DFT results

## a-InGaZnO4 obtained at a quenching rate of 3 K ps⁻¹, Zn atom (bonded to 4 O at 1.94 to 2.01 Å), quenched structure 4, no defects
LAK on r2SCAN geometries results
remark: such values missed their lab check; a learned potential made the glass
quadrupole coupling C_Q of ⁶⁷Zn: 18.0 MHz